Calculated properties

Sn3PtSe8 (C2/m), sheet, 1 layer; LAK; E_vac − E_VBM 6.1 eV